Computed values

Q: What does PET-OMAD-S (machine-learned potential) give for CdPb₂S₄Sn (R3̄m)?
A: The formation enthalpy is -0.5 eV atom⁻¹.

Q: What does DFT-r2SCAN give for PRh₄Zn₃ (I4/mmm)?
A: The density of states within about 0.2 eV of the Fermi energy is 0.242 states/eV per atom.

Task: estimate the SevenNet-0 (machine-learned potential) result for Co₂InNb₂ (P4/mbm).
Answer: incompressibility 165 GPa

Task: estimate the DFT-HSE06 result for Ga₂SSe₃Tl₂ (Fmm2).
Answer: calculated minimum vertical band gap 1.090 eV

Task: estimate the vdW-DF-C09 result for TaC2 (P6/mmm).
Answer: formation enthalpy 1.2 eV atom⁻¹

Task: estimate the SevenNet-l3i5 (machine-learned potential) result for ZrCo5 (F-43m) (-3.6% uniaxial strain along [111]).
Answer: ΔE vs. the undeformed cell 10.03 meV/atom and axial stress under uniaxial loading (tensile positive) -7.246 GPa

Task: estimate the DFT-r2SCAN result for AuCuPtSc (Pmmm) (+1.5% biaxial strain in the (001) plane).
Answer: volume 16 Å3/atom

Q: What does DFT-PBEsol give for AgCo₈NiPt₂ (P2/m)?
A: The calculated VBM–CBM gap is 0.0 eV.

Q: What does SevenNet-0 (machine-learned potential) give for Cs₄O₄Pt (C2/m)?
A: The Voigt–Reuss–Hill shear modulus is 11.77 GPa, the VRH Young's modulus is 30.54 GPa, the ν_VRH is 0.297, the longitudinal sound speed in the polycrystalline material is 2.704 km s⁻¹, the v_t (polycrystal) is 1.453 km s⁻¹ and the θ_D^el is 162.7 K.

Task: estimate the r²SCAN+D3(BJ) result for Se₂Si (I4̄2d).
Answer: incompressibility 28 GPa

Q: What does r²SCAN+rVV10 give for C₁₂H₄I₄Se₂S₄ (P1̄) (at 8 GPa)?
A: The lattice constant a is 6.604 angstrom, the lattice parameter b is 7.777 angstrom, the c-axis lattice parameter is 8.273 angstrom, the density ρ is 4.295 g/cm^3, the average nearest-neighbour interatomic distance is 1.483 angstrom and the minimum first-shell coordination distance d_min of S is 1.699 angstrom.

Q: What does DFT (LDA) give for As₂Ge₂Te₅ (P3̄m1) (+0.5% uniaxial strain along [0001])?
A: The calculated VBM–CBM gap is 0.3 eV.

Q: What does DFT (LDA) give for Mn2Ga2Se5 (P-3m1) (remark: not the ground state; doubtful)?
A: The spin polarisation in the vicinity of the Fermi level is -7.11 %.

Q: What does DFT-PBEsol give for Al₅Co₂Pt₂Rh (P4/mmm)?
A: The formation enthalpy is -0.8 eV atom⁻¹.

Task: estimate the DFT-PBEsol result for ZrSiGe2 (Pmm2).
Answer: density of states within about 0.2 eV of the Fermi energy 0.464 states/eV per atom

Task: estimate the N12 result for B₄V (Immm).
Answer: formation enthalpy -0.4 eV atom⁻¹